DFT results

## KC2N2I [C2/m], +2% [010] uniaxial strain
r²SCAN results
largest K–ligand distance in the first coordination shell: 2.924 Å

## K2CdSiTe4 [Fmm2]
HSE06 results
largest K–ligand distance in the first coordination shell: 4.342 Å

## Zn3LiKO4 [Cm], +0.5% (001) biaxial strain
r²SCAN results
largest K–ligand distance in the first coordination shell: 2.994 Å
out-of-plane strain normal to (001): -0.627 %